First-principles data

1. O-decorated V_N near the interface between Si3N4 and the polar Al0.25Ga0.75N surfaces, within Al0.25Ga0.75N at 3.9 Å from interface 1, formed by Si3N4 and the metal-polar (0001) surface of Al0.25Ga0.75N: r²SCAN (remark: one site in one model; not checked against measurements) E_bind of O (isolated-atom reference, positive = stable against loss of the atom), same charge +1 with and without the atom 8.14 eV, oxygen binding energy referenced to the free atom (Fermi energy at the Al0.25Ga0.75N valence-band maximum, positive if favourable) 7.98 eV, oxygen binding energy referenced to the isolated atom (Fermi energy at the center of the Al0.25Ga0.75N bandgap, positive if favorable) 8.14 eV, binding energy relative to an isolated O atom with the Fermi level at the conduction band minimum of Al0.25Ga0.75N (positive = bound) 7.38 eV
2. Si_3≡Si• + O near the Al2O3/Si(001) interface, at a depth of 0.9 Å in Si, measured from interface 1 between its upper (001) face and Al2O3: HISS (remark: one site in one model; the site was built around H, so may be tight; a lower structure may be missing; the passivant also bonds to other atoms; not checked against measurements) E_bind of O (isolated-atom reference, positive = stable against loss of the atom), same charge -1 with and without the atom 6.54 eV, binding energy E_b with respect to a free O atom (E_F at the Si VBM, E_b > 0 if bound) 5.50 eV, binding energy E_b with respect to a free O atom (E_F at Si mid-gap, E_b > 0 if bound) 6.38 eV, dissociation energy to release a free O atom with the Fermi level at the CBM of Si (positive if bound) 6.54 eV
3. O-decorated As vacancy near the Al2O3 interface on the As-terminated In0.5Ga0.5As(001) surface, 1.1 Å below the upper Al2O3/As-terminated In0.5Ga0.5As(001) interface (interface 1), in the In0.5Ga0.5As: HISS (remark: one site in one model; includes a wider rearrangement of the stack; not checked against measurements) E_bind of O (isolated-atom reference, positive = stable against loss of the atom), same charge -1 with and without the atom 7.87 eV, oxygen binding energy referenced to the isolated atom (Fermi energy at the center of the In0.5Ga0.5As bandgap, positive if favorable) 6.24 eV, binding energy relative to an isolated O atom with the Fermi level at the conduction band minimum of In0.5Ga0.5As (positive = bound) 7.08 eV
4. O-decorated V_N near the interface between Si3N4 and the polar GaN surfaces, 1.4 Å from the Si3N4/Ga-face GaN(0001) interface (interface 1), on the GaN side: r²SCAN (remark: one site in one model; not checked against measurements) E_bind of O (isolated-atom reference, positive = stable against loss of the atom), same charge +1 with and without the atom 8.12 eV, oxygen binding energy referenced to the free atom (Fermi energy at the GaN valence-band maximum, positive if favourable) 8.12 eV, oxygen binding energy referenced to the isolated atom (Fermi energy at the center of the GaN bandgap, positive if favorable) 8.12 eV, binding energy relative to an isolated O atom with the Fermi level at the conduction band minimum of GaN (positive = bound) 8.12 eV